DFT results

Crystal	Symmetry	System	Theory	Mask's best-focus shift between two pitches [nm]	Image contrast of the mask's dense lines [%]
HgIn4As5	I-4	gap: HSE06	Meep, on r2SCAN	10.4	92.5
AgBi2Cu3O7	P2/m	gap: HSE06	Meep, on r2SCAN	6.2	99.1
FeW4B4	C2/m	gap: HSE06	Meep, on PBEsol	5.4	94.5
AlZn2Pt4Ti	P4/mmm	gap: HSE06	Meep, on PBEsol	8.3	94.8